Simulation summary

VFe₄ (I4/m) / r²SCAN / rigidity modulus: 88.9 GPa / Young's modulus: 226 GPa / Poisson ratio (ν): 0.27 / mass per unit volume: 7.62 g/cm3 / inverse volume compressibility: 166 GPa / AU: 0.17
ZrNi₃Zn₉ (C2/m) / r²SCAN / elastic stiffness C11: 227 GPa / elastic stiffness C12: 74.2 GPa / elastic stiffness C13: 77.3 GPa / elastic stiffness C22: 200 GPa / elastic stiffness C23: 120 GPa / elastic stiffness C33: 193 GPa